DFT results

Within PBEsol (partly with r2SCAN force constants) + T-matrix and Boltzmann transport, B on Zr's site in monoclinic ZrO2 (P21/c) (charge -1, B relaxed off the site, like an interstitial beside a vacancy, no free-carrier scattering, 1e20 defects/cm³, axes a < b < c) (remark: the same calculation in r2SCAN missed its lab check on dopants that give free carriers; the defect's scattering is probably a little low; the host's anharmonic force constants fit less well than usual) is found to have a lattice contribution to the thermal conductivity parallel to a at 300 K of 8.14 W/m-K, a κph (∥ b, T = 300 K) of 9.56 W/m-K and a lattice thermal conductivity perpendicular to the ab plane at 300 K of 7.35 W/m-K.

La_Ga in wurtzite GaN (No. 186) (defect charge q = 0, n_def = 1 × 10^20 cm^-3, orientation-averaged) was studied in r2SCAN + T-matrix and Boltzmann transport (remark: this method missed its lab check), where its phonon thermal conductivity kph at 300 K for a Casimir length of 20 nm equals 16.3 W/m-K, its phonon thermal conductivity kph at 300 K for a Casimir length of 100 nm equals 34.6 W/m-K and its phonon thermal conductivity kph at 300 K for a Casimir length of 1000 nm equals 57.0 W/m-K.

Within PBEsol (partly with r2SCAN force constants) + T-matrix and Boltzmann transport, P_N in β-Si3N4 (6h N site, charge +1, 1 unpaired electron, no free-carrier scattering, averaged over directions) (remark: the same calculation in r2SCAN missed its lab check on dopants that give free carriers; the defect's scattering is probably a little low; leaves out scattering by the defect's spin or reorientation; rough, as it's largely extrapolated to long waves; this method makes the pure crystal's conductivity far too high; rough, as an atom is too loosely held to be harmonic) is found to have a phonon thermal conductivity at 300 K and a defect density of 1 × 10²¹ cm⁻³ of 20.8 W/m-K.

Within HSE06 (partly with r2SCAN force constants) + T-matrix and Boltzmann transport, As on Si's site in 4H-SiC (P63mc) (4H polytype, quasi-cubic (k) Si site, charge +1, no free-carrier scattering, 1e20 defects/cm³, averaged over directions) (remark: the same calculation in r2SCAN missed its lab check on dopants that give free carriers; the defect's scattering is probably a little low) is found to have a phonon thermal conductivity kph at 300 K for a Casimir length of 20 nm of 27.1 W/m-K, a phonon thermal conductivity kph at 300 K for a Casimir length of 100 nm of 61.0 W/m-K and a phonon thermal conductivity kph at 300 K for a Casimir length of 1000 nm of 118 W/m-K.